Simulation summary

crystal	system	theory	remark	result
hydroxylated α-Al2O3(0001) termination with 15.3 μ-OH/nm²	F atom (bonded to W) of intact adsorbed WF6, adsorption density 0.73 nm⁻²	r²SCAN+rVV10	a bond of the surface opens	bond length F-W 1.84 Å; height above the adsorbate-free surface's top heavy atom 4.3 Å
Ru(0001) surface with a 1/4 ML p(2×2) oxygen adlayer in hcp hollow sites	F atom (bonded to W; one of 4 alike) of intact adsorbed WF6, adsorption density 0.99 nm⁻²	r²SCAN+rVV10	partly dissociated, with a bond stretched by over 18%; a bond of the surface opens	bond length F-W 1.87 Å; height above the adsorbate-free surface's top heavy atom 2.7 Å
bare (001) surface of C54-TiSi2	F atom (in F4W; bonded to W, and to Ti of the surface; one of 2 alike) of reacted WF6 (split into F4W (on Si and Ti), F (on Si and Ti) and F (on Ti)), adsorption density 0.64 nm⁻²	r²SCAN+rVV10	the thin slab distorts; the surface is metastable, as it has a lower form; other products may be lower	bond length F-W 2.01 Å; bond length F-Ti (to the surface) 2.04 Å; height above the adsorbate-free surface's top heavy atom 2.1 Å
adsorbate-free Mo(110)	F atom (in F5W; bonded to W) of the adsorbed product of the step WF6 → WF5* + F*, adsorption density 0.89 nm⁻²	r²SCAN+rVV10	the product may have lower forms	bond length F-W 1.91 Å; height above the adsorbate-free surface's top heavy atom 4.0 Å